| Compound | Symmetry | Method | Density [g/cm³] | Energy above competing phases [meV/atom] | Cohesive energy [eV/atom] |
|---|---|---|---|---|---|
| double perovskite Ba2YSbO6 | Fm-3m, No. 225 | r2SCAN meta-GGA | 6.44 | -110 | 5.73 |